Within r2SCAN+rVV10, C30H32Cl2Cu2N6O2S2 (C2/m, No. 12) is found to have an electrons per atom (filled shells, Cl 3p) of 5.7 and a band centre from the valence band top (filled shells, Cl 3p) of -3.51 eV.